Calculated properties

a-Ni69Co25P6 by r²SCAN (remark: a learned potential made the glass; some cells are partly ordered) -> specific heat capacity in the harmonic approximation at 500 K 0.424 J/g·K, specific heat capacity in the harmonic approximation at 600 K 0.428 J/g·K
non-crystalline Se54S31Sb15 by r2SCAN+rVV10 (remark: a learned potential made the glass) -> specific heat capacity in the harmonic approximation at 100 K 0.238 J/g·K, specific heat capacity in the harmonic approximation at 150 K 0.284 J/g·K, specific heat capacity in the harmonic approximation at 200 K 0.308 J/g·K, specific heat capacity in the harmonic approximation at 250 K 0.322 J/g·K, specific heat capacity in the harmonic approximation at room temperature 0.330 J/g·K, specific heat capacity in the harmonic approximation at 400 K 0.339 J/g·K
amorphous Si67La19Al14 oxynitride with 60% N by r2SCAN+rVV10 (remark: a learned potential made the glass) -> specific heat capacity in the harmonic approximation at 500 K 0.694 J/g·K, specific heat capacity in the harmonic approximation at 600 K 0.736 J/g·K
non-crystalline In0.55Ga0.45O1.5 by r2SCAN+rVV10 (remark: a learned potential made the glass) -> specific heat capacity in the harmonic approximation at 500 K 0.474 J/g·K, specific heat capacity in the harmonic approximation at 600 K 0.488 J/g·K
non-crystalline Al2O3-P2O5-SiO2-La2O3 (23 mol% SiO2, 21.2 mol% P2O5 and 6.2 mol% La2O3, balance Al2O3) by r2SCAN+rVV10 (remark: a learned potential made the glass) -> specific heat capacity in the harmonic approximation at 500 K 0.873 J/g·K, specific heat capacity in the harmonic approximation at 600 K 0.924 J/g·K
non-crystalline SiO2-B2O3-ZrO2 (19 mol% ZrO2 and 11.7 mol% B2O3, balance SiO2) by r2SCAN+rVV10 (remark: a learned potential made the glass) -> specific heat capacity in the harmonic approximation at 500 K 0.865 J/g·K, specific heat capacity in the harmonic approximation at 600 K 0.921 J/g·K
non-crystalline In0.38Sn0.35Zn0.27O1.54 by r2SCAN+rVV10 (remark: a learned potential made the glass) -> specific heat capacity in the harmonic approximation at 500 K 0.450 J/g·K, specific heat capacity in the harmonic approximation at 600 K 0.463 J/g·K
non-crystalline HfO2/Ta2O5/La2O3-doped Al2O3 (11.3 mol% HfO2, 6.6 mol% Ta2O5 and 5.7 mol% La2O3) by r2SCAN+rVV10 (remark: a learned potential made the glass) -> specific heat capacity in the harmonic approximation at 100 K 0.176 J/g·K, specific heat capacity in the harmonic approximation at 150 K 0.295 J/g·K, specific heat capacity in the harmonic approximation at 200 K 0.398 J/g·K, specific heat capacity in the harmonic approximation at 250 K 0.481 J/g·K, specific heat capacity in the harmonic approximation at room temperature 0.547 J/g·K, specific heat capacity in the harmonic approximation at 400 K 0.637 J/g·K